CCSD(T)//ωB97X-D3(BJ) gives the gas-phase dissociative electron attachment e⁻ + GaMe(NH2)2 → GaMe(NH2)⁻ + NH2 (remark: not checked against measurements) a 0 K thermochemical threshold energy of 2.73 eV.
ωB97M-V//ωB97X-D3(BJ) gives the gas-phase dissociative ionization e⁻ + Zn(OH)(iPr-amd) → Zn(OH)⁺ + iPr-amd + 2 e⁻ (iPr-amd: N,N'-diisopropylacetamidinato) (remark: not checked against measurements) a 0 K thermochemical threshold energy of 12.37 eV.
ωB97M-V//ωB97X-D3(BJ) predicts that the gas-phase dissociative electron attachment e⁻ + InMeF2 → InF2 + CH3⁻ (remark: not checked against measurements) has a 0 K thermochemical threshold energy of 2.70 eV.
CCSD(T)//ωB97X-D3(BJ) predicts that the gas-phase dissociative ionization e⁻ + NiCl2(NH3) → NiCl2⁺ + NH3 + 2 e⁻ (remark: not checked against measurements; a ground state's spin is unsure) has a 0 K thermochemical threshold energy of 12.80 eV.
CCSD(T)//ωB97X-D3(BJ) gives the gas-phase dissociative ionization e⁻ + InMe(vinyl) → In(vinyl) + CH3⁺ + 2 e⁻ (remark: not checked against measurements) a 0 K thermochemical threshold energy of 10.81 eV.
CCSD(T)//ωB97X-D3(BJ) gives the gas-phase dissociative electron attachment e⁻ + MeNH2 → CH3 + NH2⁻ (parent molecule: methylamine) (remark: not checked against measurements) a 0 K thermochemical threshold energy of 2.80 eV.
PBE0-D3(BJ)//ωB97X-D3(BJ) predicts that the electron-impact fragmentation of Sc(SH)3 gas into the positive ion Sc(SH)2⁺ and the negative ion SH⁻ (remark: not checked against measurements) has a 0 K thermochemical threshold energy of 8.40 eV.
CCSD(T)//ωB97X-D3(BJ) gives the gas-phase dissociative ionization e⁻ + MoOCl(NMe2) → MoO(NMe2) + Cl⁺ + 2 e⁻ (remark: not checked against measurements; some of this molecule's thresholds have a large triples correction; a ground state's spin is unsure) a 0 K thermochemical threshold energy of 17.32 eV.
ωB97M-V//ωB97X-D3(BJ) gives the gas-phase dissociative electron attachment e⁻ + tBu-amd → (CH3)2CNC(CH3)NC(CH3)3⁻ + CH3 (parent molecule: the neutral radical of the N,N'-di-tert-butylacetamidinato ligand) (remark: not checked against measurements) a 0 K thermochemical threshold energy of 1.00 eV.
CCSD(T)//ωB97X-D3(BJ) gives the gas-phase dissociative ionization e⁻ + InMe2(NCO) → InMe(NCO)⁺ + CH3 + 2 e⁻ (remark: not checked against measurements) a 0 K thermochemical threshold energy of 9.69 eV.
r2SCAN-D4//ωB97X-D3(BJ) gives the gas-phase dissociative electron attachment e⁻ + CF2=C=CF2 → C3F3⁻ + F (parent molecule: tetrafluoroallene) (remark: not checked against measurements) a 0 K thermochemical threshold energy of 3.11 eV.
CCSD(T)//ωB97X-D3(BJ) gives the electron-impact fragmentation of RuO3F2 gas into the cation RuO2F2⁺ and the atomic anion O⁻ (remark: not checked against measurements; some of this molecule's thresholds have a large triples correction) a 0 K thermochemical threshold energy of 11.40 eV.
PBE0-D3(BJ)//ωB97X-D3(BJ) gives the gas-phase ion-pair formation e⁻ + Ir(OH)2 → Ir(OH)⁺ + OH⁻ + e⁻ (remark: not checked against measurements; a ground state's spin is unsure) a 0 K thermochemical threshold energy of 11.00 eV.
PBE0-D3(BJ)//ωB97X-D3(BJ) gives the gas-phase dissociative electron attachment e⁻ + Nb(NtBu)(OH)3 → Nb(OH)3 + NtBu⁻ (remark: not checked against measurements; a ground state's spin is unsure) a 0 K thermochemical threshold energy of 5.53 eV.
CCSD(T)//ωB97X-D3(BJ) predicts that the gas-phase ion-pair formation e⁻ + PEt2 → PEt⁻ + C2H5⁺ + e⁻ (remark: not checked against measurements) has a 0 K thermochemical threshold energy of 10.11 eV.
PBE0-D3(BJ)//ωB97X-D3(BJ) gives S⁻ production by DEA to gas-phase MoSF2 with MoF2 as the neutral fragment (remark: not checked against measurements) a 0 K thermochemical threshold energy of 2.51 eV.
PBE0-D3(BJ)//ωB97X-D3(BJ) predicts that dissociative electron attachment to gas-phase P(SiH3)3 forming SiH3⁻ and P(SiH3)2 (remark: not checked against measurements) has a 0 K thermochemical threshold energy of 1.77 eV.
PBE0-D3(BJ)//ωB97X-D3(BJ) gives the gas-phase dissociative electron attachment e⁻ + TeH(OSiMe3) → TeH⁻ + OSiMe3 (remark: not checked against measurements) a 0 K thermochemical threshold energy of 0.55 eV.
B2GP-PLYP-D3(BJ)//ωB97X-D3(BJ) gives the gas-phase dissociative ionization e⁻ + GaBr3(OMe2) → GaBr2(OMe2) + Br⁺ + 2 e⁻ (remark: not checked against measurements) a 0 K thermochemical threshold energy of 15.48 eV.
r2SCAN-D4//ωB97X-D3(BJ) predicts that dissociative electron ionisation of an isolated FeBr2(CO)2 molecule into FeBr(CO)2⁺, atomic bromine and 2 outgoing electrons (remark: not checked against measurements) has a 0 K thermochemical threshold energy of 10.77 eV.
r2SCAN-D4//ωB97X-D3(BJ) gives dissociative electron ionisation of an isolated BHF2 molecule into BHF⁺, atomic fluorine and 2 outgoing electrons (remark: not checked against measurements) a 0 K thermochemical threshold energy of 15.41 eV.
B2GP-PLYP-D3(BJ)//ωB97X-D3(BJ) predicts that F⁻ production by DEA to gas-phase CF3NF2 with NF2CF2 as the neutral fragment (parent molecule: pentafluoromethylamine) (remark: not checked against measurements) has a 0 K thermochemical threshold energy of 1.91 eV.
ωB97M-V//ωB97X-D3(BJ) gives the gas-phase dissociative electron attachment e⁻ + RhMe(CO)2 → Rh(CO)2⁻ + CH3 (remark: not checked against measurements) a 0 K thermochemical threshold energy of 0.46 eV.
ωB97M-V//ωB97X-D3(BJ) predicts that the gas-phase dissociative ionization e⁻ + Hthd → (CH3)3CC(OH)CHCO + tBu⁺ + 2 e⁻ (parent molecule: 2,2,6,6-tetramethyl-3,5-heptanedione (enol)) has a 0 K thermochemical threshold energy of 10.20 eV.
r2SCAN-D4//ωB97X-D3(BJ) predicts that the gas-phase dissociative electron attachment e⁻ + SnCl3(OCH2CF3) → SnCl2(OCH2CF3) + Cl⁻ (remark: not checked against measurements) has a 0 K thermochemical threshold energy of -0.14 eV.
ωB97M-V//ωB97X-D3(BJ) gives the gas-phase dissociative ionization e⁻ + Te(vinyl)2 → Te(vinyl)⁺ + C2H3 + 2 e⁻ (remark: not checked against measurements) a 0 K thermochemical threshold energy of 10.84 eV.
r2SCAN-D4//ωB97X-D3(BJ) gives the gas-phase dissociative ionization e⁻ + GaMe2Br → GaMeBr⁺ + CH3 + 2 e⁻ (remark: not checked against measurements) a 0 K thermochemical threshold energy of 9.88 eV.
r2SCAN-D4//ωB97X-D3(BJ) gives the gas-phase ion-pair formation e⁻ + ZnCl2(NMe3) → ZnCl(NMe3)⁺ + Cl⁻ + e⁻ (remark: not checked against measurements) a 0 K thermochemical threshold energy of 6.90 eV.
B2GP-PLYP-D3(BJ)//ωB97X-D3(BJ) gives the gas-phase electron-impact dissociative ionization Ti(SiCl3)Cl3 + e⁻ → SiCl3⁺ + TiCl3 + 2e⁻ (remark: not checked against measurements) a 0 K thermochemical threshold energy of 9.83 eV.
PBE0-D3(BJ)//ωB97X-D3(BJ) predicts that the gas-phase dissociative ionization e⁻ + ZnMe(OtBu) → Zn(OtBu) + CH3⁺ + 2 e⁻ (remark: not checked against measurements) has a 0 K thermochemical threshold energy of 13.11 eV.
ωB97M-V//ωB97X-D3(BJ) predicts that the gas-phase ion-pair formation e⁻ + GeH2(CF3) → GeH(CF3)⁺ + H⁻ + e⁻ (remark: not checked against measurements) has a 0 K thermochemical threshold energy of 10.90 eV.
PBE0-D3(BJ)//ωB97X-D3(BJ) gives the gas-phase ion-pair formation e⁻ + SnCl(NMe2) → Sn(NMe2)⁺ + Cl⁻ + e⁻ (remark: not checked against measurements) a 0 K thermochemical threshold energy of 6.94 eV.